Computed values

r²SCAN gives the Va_O–C_O pair in alpha-quartz silicon dioxide (No. 154) (N↑ − N↓ equivalent to 1 μB at q = +1 and 2 μB at q = 0) (remark: the spin is unsure; a lower electronic state was found; such values missed their lab check) a relaxation energy in charge state +1, from the equilibrium geometry of charge state 0 of 2.07 eV and a relaxation energy in charge state 0, from the equilibrium geometry of charge state +1 of 2.78 eV.

r²SCAN gives the H_i–Va_O pair in hafnium zirconate (No. 7) (O position, neighbour shell 2 Hf + 1 Zr averaging 2.11 Å, spin moment 0 μB at q = +3, 1 μB at q = +2) (remark: one charge is never the lowest (negative U); the pair isn't bound at some charges; such values missed their lab check) a relaxation energy in charge state +3, from the equilibrium geometry of charge state +2 of 1.13 eV, an electron–phonon coupling strength (Huang–Rhys factor) in charge state +3, from the geometry of charge state +2 of 38, a ħω_eff, charge state q = +3, along the +3/+2 configuration coordinate of 24 meV, a relaxation energy in charge state +2, from the equilibrium geometry of charge state +3 of 1.07 eV, an electron–phonon coupling strength (Huang–Rhys factor) in charge state +2, from the geometry of charge state +3 of 36 and a ħω_eff, charge state q = +2, along the +3/+2 configuration coordinate of 24 meV.

HSE06 gives the point defect Nb_Al in alpha-aluminium oxide (No. 167) (N↑ − N↓ equivalent to 2 μB at q = 0 and 3 μB at q = -1) (remark: such values missed their lab check) a relaxation energy in charge state 0, from the equilibrium geometry of charge state -1 of 1.11 eV, an electron–phonon coupling strength (Huang–Rhys factor) in charge state 0, from the geometry of charge state -1 of 13, a ħω_eff, charge state q = 0, along the 0/-1 configuration coordinate of 77 meV, a relaxation energy in charge state -1, from the equilibrium geometry of charge state 0 of 1.09 eV, an electron–phonon coupling strength (Huang–Rhys factor) in charge state -1, from the geometry of charge state 0 of 13 and a ħω_eff, charge state q = -1, along the 0/-1 configuration coordinate of 75 meV.

HSE06 gives the Va_In–Ga_Zn pair in monoclinic indium gallium zinc oxide (No. 10) (with an ordered cation distribution, In sublattice site surrounded by 6 O at 2.19 Å on average, net spin moment 2 μB when the charge is 0 and 1 μB when it is -1) (remark: one charge is never the lowest (negative U); the same atoms are lower as another defect; from an extrapolated curve; such values missed their lab check) a relaxation energy in charge state 0, from the equilibrium geometry of charge state -1 of 1.11 eV and an electron–phonon coupling strength (Huang–Rhys factor) in charge state 0, from the geometry of charge state -1 of 37.